Calculated properties

compound & system & theory & remark & BE(Hf 4f7/2) relative to E$_{vac}$ of the surface prior to adsorption (single-line experimental calibration) [eV] \\
\hline
hydroxylated monoclinic HfO$_{2}$ ($\bar{1}$11) facet with 2.3 terminal OH and 2.3 μ-OH groups per nm² & surface Hf atom (bonded to 7 O; 1.6 Å below the adsorbate-free surface's top heavy atom) beside intact adsorbed NMe3, at a coverage of 0.76/nm² & HSE06 ΔSCF on r²SCAN+rVV10 geometries & its lab check passed, but had no case like this; its calibration, in a metal, may not carry over; less sure for a transition metal in a compound & 21.63 \\